DFT results

We ran r2SCAN on Rb2AgCrI6 in P-3m1 (spins alternating (10-10) planes) and found that its largest spin moment on one atom is 3.234 μB and its energy relative to the ferromagnetic start is -3.57 meV per Cr atom.